DFT results

Au1 Cl1 O3 S1 in #2 by r²SCAN+rVV10 → net magnetization 0.0 μ_B/atom
Pt3 Sc2 Sr1 in #62 by DFT (r2SCAN) → net magnetization 0.0 μ_B/atom
Hf3 In1 N1 in #63 by r²SCAN+rVV10 → net magnetization 0.0 μ_B/atom
ordered Mg0.75Zn0.25O in #8 by DFT (r2SCAN) → net magnetization 0.0 μ_B/atom
Pd1 Sb2 Sr3 in #62 by DFT (r2SCAN) → net magnetization 0.0 μ_B/atom
Mg1 Pt2 Ti1 in #123 by DFT (r2SCAN) (remark: the magnetic order is undecided) → net magnetization 0.0 μ_B/atom
Cs1 Pt2 Se3 in #166 by r²SCAN+rVV10 → net magnetization 0.0 μ_B/atom
Fe14 Mn1 Si1 in #221 by DFT (r2SCAN) → net magnetization 2.5 μ_B/atom